Simulation summary

PBEsol predicts that Fe3Pt8Ru (space group C2/m, monoclinic) (remark: not the ground state) has a mean distance from Ru to its 12 nearest neighbours of 2.672 Å and a mean distance from Fe to its 12 nearest neighbours of 2.667 Å. PBEsol gives RuRh3Au4 (space group C222) a mean distance from Ru to its 12 nearest neighbours of 2.774 Å. PBEsol predicts that Au4RhRu3 (space group C222, orthorhombic) has a mean distance from Ru to its 12 nearest neighbours of 2.770 Å.